DFT results

Q: What does DFT (r2SCAN) give for ZnZr4N3 in P63/mmc?
A: The surface energy of the lowest termination of the easiest face at the N-rich limit is 1.57 J/m² and the work function of the lowest termination of the easiest face at the N-rich limit is 4.05 eV.

Task: estimate the DFT (r2SCAN) result for cubic N8TaTi7 in Fm-3m.
Answer: surface energy of the lowest termination of the easiest face at the N-rich limit 1.46 J/m² and work function of the lowest termination of the easiest face at the N-rich limit 2.74 eV

Task: estimate the DFT (r2SCAN) result for orthorhombic HfN6Zr4 in Cmcm.
Answer: surface energy of the lowest termination of the easiest face at the N-rich limit 1.33 J/m² and work function of the lowest termination of the easiest face at the N-rich limit 3.92 eV

Q: What does DFT (r2SCAN) give for MgHf4N5 in I4/m?
A: The surface energy of the lowest termination of the easiest face at the N-rich limit is 1.64 J/m² and the work function of the lowest termination of the easiest face at the N-rich limit is 2.10 eV.

Q: What does DFT (r2SCAN) give for HfZr3N2 in P-3m1?
A: The surface energy of the lowest termination of the easiest face at the N-rich limit is 1.62 J/m² and the work function of the lowest termination of the easiest face at the N-rich limit is 3.47 eV.

Q: What does DFT (r2SCAN) give for HfZr3N4 in R-3m?
A: The surface energy of the lowest termination of the easiest face at the N-rich limit is 1.53 J/m².

Q: What does DFT (r2SCAN) give for Sc5Hf3N8 in R-3m?
A: The surface energy of the lowest termination of the easiest face at the N-rich limit is 1.53 J/m² and the work function of the lowest termination of the easiest face at the N-rich limit is 1.94 eV.

Task: estimate the DFT (r2SCAN) result for tetragonal CaLaN in P4/nmm.
Answer: surface energy of the lowest termination of the easiest face at the N-rich limit 0.41 J/m² and work function of the lowest termination of the easiest face at the N-rich limit 2.78 eV

Task: estimate the DFT (r2SCAN) result for V3GaN in Cmcm.
Answer: surface energy of the lowest termination of the easiest face at the N-rich limit 1.77 J/m² and work function of the lowest termination of the easiest face at the N-rich limit 4.35 eV

Q: What does DFT (r2SCAN) give for orthorhombic BHf3N2 in Immm?
A: The surface energy of the lowest termination of the easiest face at the N-rich limit is 1.67 J/m² and the work function of the lowest termination of the easiest face at the N-rich limit is 3.11 eV.

Q: What does DFT (r2SCAN) give for hexagonal AlNZr2 in P63/mmc?
A: The surface energy of the lowest termination of the easiest face at the N-rich limit is 1.61 J/m² and the work function of the lowest termination of the easiest face at the N-rich limit is 3.65 eV.

Task: estimate the DFT (r2SCAN) result for tetragonal Hf2IrN2 in I4/mmm.
Answer: surface energy of the lowest termination of the easiest face at the N-rich limit 1.62 J/m² and work function of the lowest termination of the easiest face at the N-rich limit 2.15 eV

Task: estimate the DFT (r2SCAN) result for Zr5TiN6 in C2/m.
Answer: surface energy of the lowest termination of the easiest face at the N-rich limit 1.50 J/m²

Q: What does DFT (r2SCAN) give for InZr6N4 in Cmcm?
A: The surface energy of the lowest termination of the easiest face at the N-rich limit is 1.29 J/m² and the work function of the lowest termination of the easiest face at the N-rich limit is 4.04 eV.